DFT results

When the (11-20) surface of Al₃As₂P in P3m1 (4.0 Å thick) is calculated with HSEsol, the ionization potential is 6.33 eV. When La₈O₄S₅Se₃ in P1 is calculated with PBE+D3(BJ), the theoretical band gap is 2.14 eV. We ran PBE on InN₆Sc₅ in C2/m and found that its formation energy is -1.53 eV per atom. We ran PBE on SnSi7 in Pmm2 and found that its lattice constant a is 3.960 Å, its lattice constant b is 7.934 Å and its lattice constant c is 5.620 Å.